Computed values

- nickel monoxide (space group Fm-3m): r²SCAN+U+rVV10 E_form -1.23 eV/atom [experimental value: formation enthalpy -239.7 kJ/mol, or -1.242 eV/atom (298.15 K)]
- yttrium aluminum oxide YAlO (space group P4/nmm): r²SCAN optical transmission window width above the lowest-energy plasmon 0.00 eV, photon-energy span of the hyperbolic band 3.43 eV, chroma in the L*a*b* color space 2, CIE 1976 lightness (L*) 87, a* (+ red, − green) 0.00, b* 1
- ordered ScGe0.5Si0.5(001) slab (space group Amm2): r²SCAN+rVV10 surface energy 1.34 J m-2
- intermetallic Ti2Pt9Sn (space group P-3m1): anisotropic Eliashberg theory in r²SCAN anisotropic Migdal–Eliashberg critical temperature T_c calculated with r²SCAN 0.0 K
- GaHf2CN5 (space group P-6m2): r²SCAN vertical energy gap from the conduction band edge to the next band up 1.31 eV, minimum VB1–VB2 splitting over states near the VBM 0.84 eV, hole effective mass in the lightest direction 1.51 m_e, m_h* along the heaviest direction 1.51 m_e, energy separation between the VBM and the opposite-spin valence band edge 0.00 eV, separation ΔE between the top valence band and the next lower band at the hole band edge 0.97 eV
- calcium yttrium bismuth selenide Ca2Y6BiSe7 (space group Fm-3m): r²SCAN theoretical density 5.64 g/cm^3, formation energy with respect to competing phases 21 meV/atom, energy of cohesion 5.01 eV/atom, Fermi-level density of states 0.35 per eV per atom
- NbTaSiTe4 (space group P21/c): HSE theoretical minimum direct energy gap 0.58 eV
- manganese titanium oxide MnTiO4 (space group Cmmm), (100) surface plane: r²SCAN+U surface energy 1.02 J m-2
- TiMoN2 (space group R-3m): r²SCAN theoretical density 7.32 g/cm^3, formation energy with respect to competing phases 159 meV/atom, energy of cohesion 6.06 eV/atom, Fermi-level density of states 0.50 per eV per atom
- Th2CH2 (space group P-3m1): r²SCAN+D4 V/N 15.8 Å3/atom
- palladium copper telluride PdCu2Te (space group I4/mmm), (001) surface plane: r²SCAN vacuum work function 4.69 eV
- ordered In0.5Ga0.5F3 (space group R-3): HSE (remark: or more) minimum vertical separation between the two lowest conduction bands near the CBM (HSE06) 3 eV, smallest HSE06 direct gap between the first and second conduction bands near the band edge (up to 5 eV) 5.00 eV
- hexagonal tantalum disilicide: r²SCAN+rVV10 theoretical density 9.16 g/cm^3, formation energy with respect to competing phases -122 meV/atom, energy of cohesion 6.48 eV/atom, Fermi-level density of states 0.31 per eV per atom [experimental value: density 9.1 g/cm³ (C40)]
- beryllium titanium oxide BeTi2O5 (space group Cmcm): r²SCAN E_form -3.08 eV/atom
- intermetallic CoZn (space group Pm-3m), NSP calculation: r²SCAN V/N 11.4 Å3/atom
- delafossite CuYO2 (space group R-3m): r²SCAN, with a core hole mean E_B(O 1s) with the core hole included 529.36 eV, span of 1s XPS binding energies over all oxygen sites 0.00 eV
- ordered SnSb0.5As1.5 (space group I4/mmm): r²SCAN+rVV10 E_form -0.03 eV/atom
- Cu2ZnGeO4 (space group P2/m): r²SCAN theoretical density 6.20 g/cm^3, formation energy with respect to competing phases 39 meV/atom, energy of cohesion 4.32 eV/atom
- Al4SiO8 (space group C2/m): DD-r²SCANH E_g^dir − E_g (DD-r2SCANH) 0.05 eV
- bismuth oxysulfide (space group Pnnm): an optimally tuned hybrid (PBE-based, with a spin-orbit correction) theoretical lowest direct band gap minus fundamental band gap from the optimally tuned hybrid 0.45 eV
- AgInSnSe4 (space group I-4): r²SCAN+rVV10 E_form -0.47 eV/atom
- zirconium titanium nitride ZrTi3N3 (space group Cm), (101) surface plane: GGA-PBEsol surface energy 1.88 J m-2
- calcium palladium oxide Ca3Pd2O6 (space group C2/c): Meep, on r²SCAN with the gap of HSE06 extinction ratio of the wire-grid polariser at a wavelength of 193 nm 39.5 dB, wire-grid polarizer transmittance at 193 nm 28 %
- famatinite-type Ga0.75Al0.25As: DD-r²SCANH with spin-orbit coupling E_g^dir − E_g (DD-r2SCANH) 0.00 eV